Simulation summary

r²SCAN molecular dynamics gives the recoil ejection of O from the surface of initially bare TiN(100), then modified (N replaced by O: 1.4 per nm²) (kick along the outward normal to the O atom, which has 5 O-Ti bonds to the surface and lies 0.14 Å below the highest atom, 0.71 nm² cell at 0 K, one trajectory after a recoil of 8.929 eV) a strongest attractive force pulling the oxygen atom back towards the surface of 3.72 eV/Å, a vertical distance risen by O at the point of strongest force of 1.96 Å, a θ<sub>exit</sub> (from the surface normal, as the O comes clear) of 0 degrees, an in-plane kinetic energy of O on leaving the surface of 0.00 eV, a kinetic energy E<sub>k</sub> of the slab as the oxygen atom comes free of the surface of 0.53 eV and a max. displacement in the slab as the O gets clear of 0.13 Å.